{"formula": "CoNiCuIn", "sg": "Pmmm", "xc": "r²SCAN", "volume [Å³/atom]": 13.3}
{"formula": "monoclinic lead tetrachloride", "sg": "C2/c, monoclinic", "xc": "HSE06+D3(BJ)", "lowest optical phonon at the zone centre (negative if imaginary) [cm⁻¹]": 28.23}
{"formula": "β-molybdenum digermanide", "xc": "HSEsol", "lowest optical phonon at the zone centre (negative if imaginary) [cm⁻¹]": 197.0}
{"formula": "tetragonal ordered Sr0.5Ca0.5CuSi", "sg": "P4mm, tetragonal", "xc": "PET-OMat-S (machine-learned potential)", "lowest optical phonon at the zone centre (negative if imaginary) [cm⁻¹]": 82.94}
{"formula": "tetragonal NiAgAl4 intermetallic", "sg": "P4/mmm, tetragonal", "xc": "r²SCAN", "volume [Å³/atom]": 16.7}
{"formula": "monoclinic ordered Al0.5In1.5S2Se", "sg": "Cm, monoclinic", "xc": "r²SCAN", "static dielectric constant": 7.5}
{"formula": "Rb2Cd2F4BrCl", "sg": "I4mm", "case": "at 2 GPa", "xc": "r²SCAN", "static dielectric constant": 6.1}
{"formula": "tetragonal BaGaAlS4 (barium gallium aluminum sulfide)", "sg": "P4/nbm, tetragonal", "xc": "DD-r²SCANH", "calculated band gap [eV]": 4.69}
{"formula": "cubic Ca2AuSb (calcium gold antimonide)", "sg": "Fm-3m, cubic", "xc": "vdW-DF3-opt2", "formation energy [eV/atom]": -0.98}
{"formula": "L12 Ag3In", "case": "+1.8% shear strain between [110] and [001]", "xc": "LDA", "lowest optical phonon at the zone centre (negative if imaginary) [cm⁻¹]": 99.38}
{"formula": "La2CdO2", "sg": "I4/mmm", "xc": "PBEsol", "bulk modulus [GPa]": 56}
{"formula": "rhombohedral ordered Mg0.5Zn0.5CN2", "sg": "R-3m, rhombohedral", "case": "1 + 1 superlattice", "xc": "PET-OMAD-S (machine-learned potential)", "bulk modulus [GPa]": 111}
{"formula": "Au3AgCu2", "sg": "P4/mmm", "xc": "EAM (force field)", "shear modulus (Hill average) [GPa]": 36.36, "Young's modulus (Hill average) [GPa]": 99.86, "elastic constant C11 [GPa]": 201.3, "elastic constant C12 [GPa]": 93.98, "elastic constant C13 [GPa]": 118.7, "elastic constant C33 [GPa]": 135.1}
{"formula": "tetragonal Ba2Ca2P2O", "sg": "I4/mmm, tetragonal", "xc": "PET-OMAD-S (machine-learned potential)", "lowest optical phonon at the zone centre (negative if imaginary) [cm⁻¹]": 68.51, "mean lattice thermal conductivity at 300 K [W/(m K)]": 3.404, "lattice thermal conductivity across the c axis at 300 K [W/(m K)]": 4.080, "lattice thermal conductivity along the c axis at 300 K [W/(m K)]": 2.051, "mean lattice thermal conductivity at 300 K with a single isotope of each element [W/(m K)]": 3.427}
{"formula": "orthorhombic Cd2MgS3 (cadmium magnesium sulfide)", "sg": "Imm2, orthorhombic", "xc": "PBEsol", "density [g/cm³]": 3.983, "mean distance to the nearest neighbour [Å]": 2.470, "lattice constant a [Å]": 4.089, "lattice constant b [Å]": 12.24, "lattice constant c [Å]": 5.754, "mean distance from the Mg site to its 4 nearest neighbours [Å]": 2.445}
{"formula": "orthorhombic La2Ga3C (lanthanum gallium carbide)", "sg": "Imm2, orthorhombic", "xc": "MS0", "volume [Å³/atom]": 20.3}
{"formula": "tetragonal LuCuOTe", "sg": "P4/nmm, tetragonal", "xc": "r²SCAN+D3(BJ)-ATM", "lowest optical phonon at the zone centre (negative if imaginary) [cm⁻¹]": 50.25, "mean electronic relative permittivity": 8.263, "long-wavelength refractive index (mean over directions)": 2.874, "birefringence (extraordinary less ordinary index)": -0.183}
{"formula": "monoclinic InAl3Ga3P4Sb3", "sg": "Cm, monoclinic", "case": "+1.5% biaxial strain in the (001) plane", "xc": "PBEsol", "remark": "without LO-TO splitting", "highest zone-center phonon frequency [cm-1]": 406}
{"formula": "cubic HfPdNiGa intermetallic", "sg": "F-43m, cubic", "xc": "r²SCAN", "density [g/cm³]": 11.46, "mean distance to the nearest neighbour [Å]": 2.689, "lattice constant a [Å]": 6.210, "mean distance from the Hf site to its 8 nearest neighbours [Å]": 2.689}
{"formula": "hexagonal diamond silicon", "sg": "P6_3/mmc, hexagonal", "case": "+1% uniaxial strain along [0001]", "xc": "LDA", "lowest optical phonon at the zone centre (negative if imaginary) [cm⁻¹]": 99.57}
{"formula": "rhombohedral TiZrCrMo3 intermetallic", "sg": "R3m, rhombohedral", "xc": "r²SCAN+rVV10", "volume [Å³/atom]": 16.6}
{"formula": "rhombohedral La3Au3SbP2H3", "sg": "R3, rhombohedral", "xc": "PET-OMAD-S (machine-learned potential)", "formation energy [eV/atom]": -0.83}
{"formula": "trigonal Ga3Al2BAs6", "sg": "P3m1, trigonal", "xc": "PBEsol", "lowest optical phonon at the zone centre (negative if imaginary) [cm⁻¹]": 40.27}
{"formula": "SnS2", "sg": "R-3m", "case": "+1.6% biaxial strain in the (0001) plane", "xc": "rev-vdW-DF2", "volume [Å³/atom]": 23.6}
{"formula": "hexagonal Ti6HfAl intermetallic", "sg": "P-6m2, hexagonal", "xc": "WC", "volume [Å³/atom]": 17.2}
{"formula": "orthorhombic CsZnAs (cesium zinc arsenide)", "sg": "Cmcm, orthorhombic", "xc": "r²SCAN", "highest zone-centre vibration of the computed cell [cm⁻¹]": 229.4}
{"formula": "monoclinic B5N2PAs2", "sg": "Cm, monoclinic", "xc": "r²SCAN", "lowest optical phonon at the zone centre (negative if imaginary) [cm⁻¹]": 131.8}
{"formula": "rhombohedral ordered Mg0.2Cd0.2Zn0.6S", "sg": "R3m, rhombohedral", "xc": "r²SCAN", "lowest optical phonon at the zone centre (negative if imaginary) [cm⁻¹]": 34.80}
{"formula": "trigonal FeCoTe2 (iron cobalt telluride)", "sg": "P-3m1, trigonal", "xc": "PBEsol+DMFT", "largest lasting moment of a d shell in the paramagnet [μB]": 0.698, "largest instantaneous moment of a d shell [μB]": 1.811, "mass enhancement of the quasiparticles": 1.739}
{"formula": "rhombohedral Ga5Al2P3Sb4", "sg": "R3m, rhombohedral", "case": "+3% biaxial strain in the (0001) plane, other dimensions held", "xc": "PBEsol", "remark": "without LO-TO splitting", "highest zone-center phonon frequency [cm-1]": 414}
{"formula": "Sn2Te3", "sg": "R-3m", "xc": "LDA", "formation energy [eV/atom]": -0.19}
{"formula": "rhombohedral RbNaLiAs (rubidium sodium lithium arsenide)", "sg": "R3m, rhombohedral", "xc": "PET-OMat-S (machine-learned potential)", "lowest optical phonon at the zone centre (negative if imaginary) [cm⁻¹]": 55.18}